Simulation summary

LiMgN [Pnma]
functional: DFT-PBEsol
maximum first-shell bond length around magnesium: 2.157 Å

ordered Mg0.25Zn0.75O [Pm], biaxial ε_∥ = -0.75%, (010) plane
functional: DFT-r2SCAN
maximum first-shell bond length around magnesium: 1.959 Å
relative change in the (010) interplanar spacing: 0.728 %

MgMnOSe [Pm], biaxial ε_∥ = +2%, (010) plane
functional: DFT-PBE
maximum first-shell bond length around magnesium: 2.189 Å
relative change in the (010) interplanar spacing: -1.139 %

MgO2Sn [Imma], external pressure of 4 GPa
functional: PBE+D3(BJ)
maximum first-shell bond length around magnesium: 1.993 Å
relative volume change: -8.687 %

Mg2GeSiN4 [Pc], -1.5% uniaxial strain along [010]
functional: DFT-PBE
maximum first-shell bond length around magnesium: 2.123 Å
average strain perpendicular to the loading direction: 0.396 %

MgHgF4 [Cmmm], +0.8% biaxial strain in the (100) plane
functional: DFT-PBE
maximum first-shell bond length around magnesium: 2.084 Å
relative change in the (100) interplanar spacing: -0.458 %

MgNiO2 [C2/m], biaxial ε_∥ = +0.75%, (001) plane
functional: DFT-PBE
remark: doubtful
maximum first-shell bond length around magnesium: 2.130 Å
relative change in the (001) interplanar spacing: -0.491 %

Mg2GeSiO6 [Cc], -1.2% biaxial strain in the (010) plane
functional: DFT-PBEsol
maximum first-shell bond length around magnesium: 2.347 Å
relative change in the (010) interplanar spacing: 1.028 %